Calculated properties

[r2SCAN-D4/SMD//B3LYP-D4 with no outer waters] aqueous conversion of [RuO2F3(H2O)]⁻ (distorted octahedral, triplet) to [RuO2F3]⁻ (trigonal bipyramidal, singlet), balanced by liquid water (remark: not checked against measurements): ΔG°(25 °C) = 23.3 kJ/mol
[ωB97M-V/SMD//B3LYP-D4 with 12 explicit outer waters and a learned potential's vibrations] aqueous conversion of [Si(C2HO4)(OH)3(H2O)] (trigonal bipyramidal, singlet, ligand bound by 1 carboxyl O, protonated at carboxyl O) to [Si(C2HO4)(OH)3] (tetrahedral, singlet, ligand bound by 1 carboxyl O, protonated at carboxyl O), balanced by liquid water; ligand, in any protonation state: oxalate (remark: not checked against measurements; unsure by about 10 kJ/mol): ΔG°(25 °C) = 8.0 kJ/mol
[ωB97M-V/SMD//B3LYP-D4 with no outer waters] aqueous conversion of [MoF(OH)3(H2O)2] (distorted octahedral, triplet) to [MoF(OH)3(H2O)] (trigonal bipyramidal, triplet), balanced by liquid water (remark: not checked against measurements): ΔG°(25 °C) = -5.3 kJ/mol
[PBE0-D3(BJ)/SMD//B3LYP-D4 with no outer waters] the aqueous conversion of [FeCl(H2O)5]⁺ (octahedral, quintet) to [FeCl(H2O)4]⁺ (trigonal bipyramidal, quintet), balanced by liquid water (remark: not checked against measurements): ΔG°(25 °C) = 6.6 kJ/mol
[r2SCAN-D4/SMD//B3LYP-D4 with no outer waters] the aqueous conversion of [Sb(OH)4]⁻ (seesaw, singlet) to [SbO(OH)2]⁻ (trigonal pyramidal, singlet), balanced by liquid water (remark: not checked against measurements): ΔG°(25 °C) = 15.4 kJ/mol
[r2SCAN-D4/SMD//B3LYP-D4 with no outer waters] the aqueous conversion of [Ge(C3H3O4)(OH)3] (tetrahedral, singlet, ligand bound by 1 carboxyl O, protonated at carboxyl O) to [Ge(C3H2O4)(OH)2(H2O)] (trigonal bipyramidal, singlet, ligand bound by 2 carboxyl O), balanced by liquid water; ligand, in any protonation state: malonate (remark: not checked against measurements): ΔG°(25 °C) = 8.0 kJ/mol
[LC-ωPBE-D3(BJ)/SMD//B3LYP-D4 with no outer waters] aqueous conversion of [Fe(C2H5NO2)(OH)(H2O)4]²⁺ (octahedral, sextet, ligand bound by 1 carboxyl O, protonated at amine N) to [Fe(C2H5NO2)(OH)(H2O)3]²⁺ (octahedral, sextet, ligand bound by 2 carboxyl O, protonated at amine N), balanced by liquid water; ligand, in any protonation state: glycinate (remark: not checked against measurements): ΔG°(25 °C) = 8.8 kJ/mol
[r2SCAN-D4/SMD//B3LYP-D4 with no outer waters] aqueous conversion of [CeF3(H2O)5]⁺ (dodecahedral, singlet) to [CeF3(H2O)4]⁺ (pentagonal bipyramidal, singlet), balanced by liquid water (remark: not checked against measurements): ΔG°(25 °C) = 3.9 kJ/mol
[r2SCAN-D4/SMD//B3LYP-D4 with no outer waters] the aqueous conversion of [Al(C4H2O4)(H2O)4]⁺ (octahedral, singlet, ligand bound by 2 carboxyl O) to [Al(C4H3O4)(OH)(H2O)4]⁺ (octahedral, singlet, ligand bound by 1 carboxyl O, protonated at carboxyl O), balanced by liquid water; ligand, in any protonation state: maleate (remark: not checked against measurements): ΔG°(25 °C) = 9.1 kJ/mol
[LC-ωPBE-D3(BJ)/SMD//B3LYP-D4 with no outer waters] aqueous conversion of [Ga(NH3)5(H2O)]³⁺ (octahedral, singlet) to [Ga(NH3)5]³⁺ (trigonal bipyramidal, singlet), balanced by liquid water (remark: not checked against measurements): ΔG°(25 °C) = 11.1 kJ/mol
[PBE0-D3(BJ)/SMD//B3LYP-D4 with no outer waters] aqueous conversion of [Ce(C10H12N2O8)(H2O)2]⁻ (distorted dodecahedral, doublet, ligand bound by 2 amine N and 4 carboxyl O) to [Ce(C10H12N2O8)(H2O)]⁻ (pentagonal bipyramidal, doublet, ligand bound by 2 amine N and 4 carboxyl O), balanced by liquid water; ligand, in any protonation state: ethylenediaminetetraacetate (remark: not checked against measurements): ΔG°(25 °C) = -2.2 kJ/mol
[r2SCAN-D4/SMD//B3LYP-D4 with no outer waters] aqueous conversion of [TaO(H3SiO4)(OH)3(H2O)]⁻ (distorted octahedral, singlet, ligand bound by 1 O, protonated at O ×3) to [TaO(H3SiO4)(OH)3]⁻ (square pyramidal, singlet, ligand bound by 1 O, protonated at O ×3), balanced by liquid water; ligand, in any protonation state: silicate (remark: not checked against measurements): ΔG°(25 °C) = 5.4 kJ/mol
[LC-ωPBE-D3(BJ)/SMD//B3LYP-D4 with no outer waters] aqueous conversion of [Cd(HO2)3(H2O)2]⁻ (distorted trigonal bipyramidal, singlet, ligand bound by 3 O, protonated at O ×3) to [Cd(HO2)3(H2O)]⁻ (tetrahedral, singlet, ligand bound by 3 O, protonated at O ×3), balanced by liquid water; ligand, in any protonation state: peroxide (remark: not checked against measurements): ΔG°(25 °C) = -4.3 kJ/mol
[LC-ωPBE-D3(BJ)/SMD//B3LYP-D4 with no outer waters] aqueous conversion of [Sn(C3H4N2)(OH)(H2O)2]⁺ (distorted seesaw, singlet, ligand bound by 1 ring N, protonated at ring N) to [Sn(C3H4N2)(OH)(H2O)]⁺ (trigonal pyramidal, singlet, ligand bound by 1 ring N, protonated at ring N), balanced by liquid water; ligand, in any protonation state: pyrazole (remark: not checked against measurements): ΔG°(25 °C) = -6.5 kJ/mol
[PBE0-D3(BJ)/SMD//B3LYP-D4 with no outer waters] aqueous conversion of [CaF(H2O)7]⁺ (dodecahedral, singlet) to [CaF(H2O)5]⁺ (octahedral, singlet), balanced by liquid water (remark: not checked against measurements): ΔG°(25 °C) = -7.8 kJ/mol
[PBE0-D3(BJ)/SMD//B3LYP-D4 with no outer waters] the aqueous conversion of [CoF(OH)(H2O)4] (octahedral, quartet) to [CoF(OH)(H2O)2] (tetrahedral, quartet), balanced by liquid water (remark: not checked against measurements): ΔG°(25 °C) = -14.1 kJ/mol
[LC-ωPBE-D3(BJ)/SMD//B3LYP-D4 with no outer waters] aqueous conversion of [CaCl(OH)(H2O)5] (distorted pentagonal bipyramidal, singlet) to [CaCl(OH)(H2O)4] (octahedral, singlet), balanced by liquid water (remark: not checked against measurements): ΔG°(25 °C) = -12.5 kJ/mol
[ωB97M-V/SMD//B3LYP-D4 with no outer waters] aqueous conversion of [Ce(H3SiO4)(OH)(H2O)6]⁺ (square antiprismatic, doublet, ligand bound by 1 O, protonated at O ×3) to [Ce(H2SiO4)(H2O)7]⁺ (dodecahedral, doublet, ligand bound by 1 O, protonated at O ×2), balanced by liquid water; ligand, in any protonation state: silicate (remark: not checked against measurements): ΔG°(25 °C) = 20.4 kJ/mol
[LC-ωPBE-D3(BJ)/SMD//B3LYP-D4 with no outer waters] aqueous conversion of [Co(C2H4O7P2)(H2O)3]⁻ (octahedral, quintet, ligand bound by 1 alcohol O and 2 phosphoryl O, protonated at phosphoryl O) to [Co(C2H4O7P2)(H2O)4]⁻ (octahedral, singlet, ligand bound by 1 alcohol O and 1 phosphoryl O, protonated at phosphoryl O), balanced by liquid water; ligand, in any protonation state: 1-hydroxyethane-1,1-diphosphonate (remark: not checked against measurements; a ligand is largely a radical, so the oxidation state is only formal): ΔG°(25 °C) = 30.4 kJ/mol
[r2SCAN-D4/SMD//B3LYP-D4 with no outer waters] aqueous conversion of [Ce(C2H4NO2)2(H2O)5]⁺ (tricapped trigonal prismatic, doublet, ligand bound by 2 amine N and 2 carboxyl O) to [Ce(C2H4NO2)2(H2O)6]⁺ (capped square antiprismatic, doublet, ligand bound by 1 amine N and 2 carboxyl O), balanced by liquid water; ligand, in any protonation state: glycinate (remark: not checked against measurements; Ce's f orbital was held fixed, which can move it by several kJ/mol): ΔG°(25 °C) = -0.7 kJ/mol
[ωB97M-V/SMD//B3LYP-D4 with no outer waters] aqueous conversion of [Hf(C2H3O2)(OH)5]²⁻ (distorted pentagonal bipyramidal, singlet, ligand bound by 2 carboxyl O) to [Hf(C2H3O2)(OH)5]²⁻ (octahedral, singlet, ligand bound by 1 carboxyl O), ligand, in any protonation state: acetate (remark: not checked against measurements): ΔG°(25 °C) = -2.3 kJ/mol
[PBE0-D3(BJ)/SMD//B3LYP-D4 with no outer waters] aqueous conversion of [ZnCl(OH)(H2O)2] (distorted tetrahedral, singlet) to [ZnCl(OH)(H2O)3] (trigonal bipyramidal, singlet), balanced by liquid water (remark: not checked against measurements): ΔG°(25 °C) = 15.4 kJ/mol
[ωB97M-V/SMD//B3LYP-D4 with 12 explicit outer waters and a learned potential's vibrations] aqueous conversion of [Hf(C2O4)(OH)2(H2O)3] (pentagonal bipyramidal, singlet, ligand bound by 2 carboxyl O) to [Hf(C2O4)(OH)2(H2O)4] (dodecahedral, singlet, ligand bound by 2 carboxyl O), balanced by liquid water; ligand, in any protonation state: oxalate (remark: not checked against measurements; unsure by about 10 kJ/mol): ΔG°(25 °C) = 15.0 kJ/mol
[PBE0-D3(BJ)/SMD//B3LYP-D4 with no outer waters] aqueous conversion of [Al(C5H9NO2)(OH)(H2O)4]²⁺ (octahedral, singlet, ligand bound by 1 carboxyl O, protonated at amine N) to [Al(C5H8NO2)(H2O)4]²⁺ (octahedral, singlet, ligand bound by 1 amine N and 1 carboxyl O), balanced by liquid water; ligand, in any protonation state: L-prolinate (remark: not checked against measurements): ΔG°(25 °C) = 6.8 kJ/mol